First-principles data

Task: estimate the r2SCAN+rVV10 result for BiGeTe3 (space group R-3) (temperature: 300).
Answer: lattice thermal conductivity along c at 300 K by the Boltzmann equation in r2SCAN 0.77 W/(m K)

Q: What does r2SCAN give for SnZrO4 (space group No. 65) (temperature: 300)?
A: The lattice thermal conductivity along c at 300 K by the Boltzmann equation in r2SCAN is 39.44 W/(m K).

Q: What does r2SCAN give for wurtzite SiC (temperature: 300)?
A: The lattice thermal conductivity along c at 300 K by the Boltzmann equation in r2SCAN is 428.77 W/(m K).
In the lab, SiC (4H, P63mc) shows a thermal conductivity of 345 W/(m K) (single crystal, along c, 300 K, semi-insulating).

Q: What does r2SCAN give for Zn2SnSiP4 (space group I-4) (temperature: 300)?
A: The lattice thermal conductivity along c at 300 K by the Boltzmann equation in r2SCAN is 25.14 W/(m K).

Task: estimate the r2SCAN result for AlMgSiP3 (space group No. 21) (temperature: 300).
Answer: lattice thermal conductivity along c at 300 K by the Boltzmann equation in r2SCAN 33.76 W/(m K)

Q: What does r2SCAN give for LiZnGaGeP2S2 (space group P-421m) (temperature: 300)?
A: The lattice thermal conductivity along c at 300 K by the Boltzmann equation in r2SCAN is 5.97 W/(m K).

Task: estimate the r2SCAN result for Sn2CuCoTi2 (space group No. 115) (temperature: 300).
Answer: lattice thermal conductivity along c at 300 K by the Boltzmann equation in r2SCAN 10.21 W/(m K)

Task: estimate the r2SCAN result for B2AsP (space group No. 115) (temperature: 300).
Answer: lattice thermal conductivity along c at 300 K by the Boltzmann equation in r2SCAN 344.43 W/(m K)

Q: What does r2SCAN give for AlYO3 (space group No. 185) (temperature: 300)?
A: The lattice thermal conductivity along c at 300 K by the Boltzmann equation in r2SCAN is 11.47 W/(m K).
Experimentally, AlYO3 (orthorhombic, Pnma) has a thermal conductivity of 11 W/(m K).

Task: estimate the r2SCAN result for MnIrSi3 (space group Pbcn) (temperature: 300).
Answer: lattice thermal conductivity along c at 300 K by the Boltzmann equation in r2SCAN 5.43 W/(m K)

Q: What does r2SCAN give for SnAl2O5 (space group No. 8) (temperature: 300, grain: 20)?
A: The lattice thermal conductivity along c at 300 K by the Boltzmann equation in r2SCAN is 18.57 W/(m K).

Task: estimate the r2SCAN result for Nb3LaO6 (space group No. 182) (temperature: 300).
Answer: lattice thermal conductivity along c at 300 K by the Boltzmann equation in r2SCAN 9.75 W/(m K)